DFT results

Q: What does HSE06@PBE give for MgBeSe2 (R-3m, no. 166)?
A: The calculated E_g is 1.74 eV.

Task: estimate the LAK result for VWN2 (Pmm2).
Answer: average volume per atom 9.6 A^3/atom

Task: estimate the PBE+rVV10L result for ZrTaSi2 (Pmc21).
Answer: mean density of states in a window of roughly ±0.2 eV centred on E_F 0.418 states/eV per atom

Q: What does rev-vdW-DF2 give for SnSiNSb (P3m1, no. 156) (pressurized to 6 GPa)?
A: The dilatation ΔV/V is -14.01 %.

Task: estimate the GGA-PBEsol result for Au2Na (Fd-3m, no. 227) (at the lattice parameters of Au2Bi).
Answer: B_0 64 GPa

Task: estimate the PBE+D3(BJ) result for Ta3WS8 (Imm2) (+1.2% biaxial strain in the (010) plane).
Answer: average volume per atom 18.5 A^3/atom

Task: estimate the GGA-PBE result for TaNbN2 (P-6, no. 174) (uniaxial ε_[0001] = +3%, ε_⊥ = 0).
Answer: mean density of states in a window of roughly ±0.4 eV centred on E_F 0.151 states/eV per atom, strain energy per atom 18.82 meV atom⁻¹ and uniaxial stress (tension positive) 16.32 GPa

Q: What does GGA-PBEsol give for Ga3AlN4 (P-43m, no. 215) (under uniaxial strain of -0.5% in the [111] direction)?
A: The average volume per atom is 11.1 A^3/atom.

Task: estimate the GGA-PBE result for K2AgLuCl6 (Fm-3m).
Answer: E_form -1.83 eV per atom

Task: estimate the GGA-PBEsol result for HInO2 (Pnnm, no. 58) (at the lattice parameters of HGaO2) (remark: without LO-TO splitting).
Answer: highest Γ-point phonon frequency 1696 cm-1

Q: What does DFT-LDA give for CsCuO2 (Cmcm, no. 63)?
A: The E_form is -1.26 eV per atom.

Task: estimate the PBE+D3(BJ) result for beta-H2CdO2 (uniaxial ε_[0001] = -1.5%, ε_⊥ = 0).
Answer: static k value 8.2